Q: What does r2SCAN+rVV10 give for the reaction Si2Cl6 → SiCl3* + SiCl3* (dissociative adsorption; SiCl3 = trichlorosilyl) on InP(110) surface without adsorbates (1.47 nm² surface cell)?
A: The r(Si-P), bond formed, in the product geometry is 2.20 angstrom and the r(Si-In), bond formed, in the product geometry is 2.62 angstrom.